Computed values

crystal; symmetry; case; method; remark; calculated band gap [eV]
InAgAu2Co; P3m1, No. 156; -; r2SCAN+rVV10; -; 0.00
Sr4CaCdAl14; I-42m; -; HSE06; -; 0.00
CrMoW; P4/nmm, No. 129; (100) slab, d_slab = 4.6 Å; r2SCAN; -; 0.00
Ta3Nb2VC6; C2/m; (010) surface, 9.3 Å film; PBEsol; -; 0.00
Ge2TeSe4S2; Cm, No. 8; -; HSE06; doubtful; 0.33
rock salt TmAs; Fm-3m, No. 225; -; HISS; -; 0.00
Ga2Al2HgSb4Te; Pm, No. 6; -; HSE06; -; 0.97
GaAl2Te3; C2/m; sheet, 1 layer; HSE06+D3(BJ); -; 2.39